Simulation summary

Crystal & Space group & Functional & Remark & Result \\
\hline
LaIrAl2 intermetallic & Cmcm, orthorhombic & DFT (r2SCAN) & - & bandgap calculated with spin–orbit coupling (SOC) 0.00 eV \\
AgC2N2H4S & P-1, triclinic & r2SCAN+rVV10 & - & avg. Bader charge (Ag) 0.56 e; avg. Bader charge (C) 0.44 e; avg. Bader charge (N) -1.26 e; avg. Bader charge (H) 0.22 e; avg. Bader charge (S) 0.18 e \\
sodium scandium aluminum oxide (Na3Sc2AlO6) & C2/m, monoclinic & DFT (r2SCAN) & - & hole eff. mass (b direction) 2.0 m₀; a-axis hole effective mass 2.1 m₀; effective hole mass along the ab-plane normal 4.2 m₀ \\
BrLuTe & Pmmn, orthorhombic & r2SCAN+rVV10 & - & a-axis hole effective mass 0.22 m₀; hole eff. mass (b direction) 0.52 m₀; m*h,∥c 17 m₀ \\
Sc2WFe3 & P63/mmc & DFT (r2SCAN) & - & avg. Bader charge (Sc) 1.47 e; avg. Bader charge (W) -0.85 e; avg. Bader charge (Fe) -0.70 e \\
VMn3Rh4 & Pmmm & DFT (r2SCAN) & - & resistivity–mean free path product along the worst axis 29.1 ×10⁻¹⁶ Ω m²; current spin polarisation P 27 % \\
Zr4SiN2 & Cmcm & DFT (r2SCAN) & - & single-crystal elastic constant C11 306 GPa; single-crystal elastic constant C12 127 GPa; single-crystal elastic constant C13 116 GPa; single-crystal elastic constant C22 282 GPa; single-crystal elastic constant C23 135 GPa; single-crystal elastic constant C33 319 GPa \\
C2SSbZr4 & P-6m2, hexagonal & DFT (r2SCAN) & - & bulk modulus 156 GPa \\
magnesium nickel antimonide (MgNi4Sb) & F-43m, cubic & DFT (r2SCAN) & - & intraband plasma frequency 3.17 eV; square root of the mean-square Fermi velocity 2.51 ×10⁵ m/s; ρλ 12.6 ×10⁻¹⁶ Ω m² \\
Dy2GeN5Ta & Cmc2_1, orthorhombic & DFT (r2SCAN) & - & V/N 12 Å³/atom \\
niobium cobalt carbide (Nb4Co2C) & Fd-3m, cubic & DFT (r2SCAN) & metallic, and in good metals electrons carry most of the heat & K/μ 2.16; vl 6.47 km s⁻¹; sound velocity vT (shear mode) 3.47 km s⁻¹; Debye-averaged speed of sound 3.87 km s⁻¹; Debye temperature (ΘD) 476 K; amorphous limit of the lattice thermal conductivity 1.3 W/(m K) \\
FeRhPt2 & P4/mmm & DFT (r2SCAN) & - & color coordinate L* 87; a* value -1; CIELAB b* -1; C* 2 \\
C13H16N4O7 & P-1 & r2SCAN+rVV10 & - & average electron effective mass 23.00 m₀ \\
CmNbO4 & P2/c, monoclinic & hybrid DFT (HSE06) & - & calculated band-gap energy 4.6 eV \\
potassium iron molybdenum oxide (KFeMo2O8) & P-3m1, trigonal & r2SCAN+U & - & Weiss constant θ -3.1 K \\
molybdenum palladium germanide (MoPd2Ge3) & Pmc2_1, orthorhombic & DFT (r2SCAN) & - & Mo-4d N(EF) per eV per Mo atom 0.66; Pd-4d N(EF) per eV per Pd atom 0.18; Ge-4s N(EF) per eV per Ge atom 0.041; Ge-4p N(EF) per eV per Ge atom 0.18 \\
CsKTe5 & Cm & r2SCAN+rVV10 & - & bulk modulus 18 GPa \\
V & Im-3m & DFT (r2SCAN) & - & absorptive part of the interband relative permittivity at 3 eV 22; absorptive part of the interband relative permittivity at 5 eV 7.1 \\
C10H8Br2CdN2 & Pban, orthorhombic & r2SCAN+rVV10 & - & average electron effective mass 5.50 m₀ \\
K2Co3S4 & Fmmm & DFT (r2SCAN) & - & energy separation between the spin-up and spin-down valence band maxima 0.19 eV; onset of opposite-spin states above the bottom of the conduction band 0.13 eV \\
rubidium sodium zinc bromide (RbNaZnBr4) & P2_1/m, monoclinic & r2SCAN+rVV10 & - & electron effective mass along b 0.36 m₀; effective electron mass at 4° to the c direction 0.37 m₀; me* at 4° from the (100) plane normal 0.39 m₀ \\
LaMgInTe3 & Cmcm & r2SCAN+rVV10 shifted to the HSE06 gap & - & refractive index extrapolated to infinite wavelength 2.92; ion-clamped dielectric constant 8.51; refractive index at 589 nm 3.47; birefringence in the long-wavelength limit 0.164; Δn(589 nm) 0.261; direct absorption onset at α = 1 μm⁻¹ 2.27 eV \\
CaY intermetallic & P3m1, trigonal & DFT (r2SCAN) & - & calculated band-gap energy 0.0 eV \\
HfZrB4 & Pmmm & DFT (r2SCAN) & - & resistivity–mean free path product along the worst axis 24.0 ×10⁻¹⁶ Ω m² \\
cadmium indium chromium oxide (CdInCrO4) & Imma, orthorhombic & r2SCAN+U & - & Cr–O nearest-neighbor distance 2.01 Å; In–O nearest-neighbor distance 2.15 Å; Cd–O nearest-neighbor distance 2.16 Å \\
CaCuZn intermetallic & C2/m, monoclinic & DFT (r2SCAN) & - & formation enthalpy -0.2 eV atom⁻¹ \\
Sc3Ni & Pnma & DFT (r2SCAN) & - & V/N 21 Å³/atom \\
cesium thallium tin bromide (Cs2Tl2SnBr6) & C2/m, monoclinic & r2SCAN+rVV10 & - & conduction-band density-of-states effective mass 0.67 m₀; effective density of states in the conduction band at 300 K 1.4e+19 per cm³; energy separation to the next conduction band 0.38 eV; effective hole mass 1.8 m₀; m*_DOS,h 4.1 m₀; effective density of states in the valence band at 300 K 2.1e+20 per cm³ \\
nickel vanadium fluoride (NiV2F12) & P-1, triclinic & r2SCAN+U+rVV10 & - & total magnetic moment per atom 0.1 Bohr magnetons per atom \\
La2MgAl2 intermetallic & P4/mbm, tetragonal & DFT (r2SCAN) & - & absorptive part of the interband relative permittivity at 3 eV 8.5; absorptive part of the interband relative permittivity at 5 eV 7.6 \\
sarcopside-type iron(II) phosphate & - & r2SCAN+U & - & n(Fe 3d) per atom summed over filled states 6.2; occupied Fe 3d band center relative to the valence band maximum -3.28 eV; n(P 3p) per atom summed over filled states 1.0; occupied P 3p band center relative to the valence band maximum -6.90 eV; n(O 2p) per atom summed over filled states 5.1; occupied O 2p band center relative to the valence band maximum -4.71 eV \\
MgIr4Sn6 & I-42m & DFT (r2SCAN) & - & absorptive part of the interband relative permittivity at 3 eV 19; absorptive part of the interband relative permittivity at 5 eV 12 \\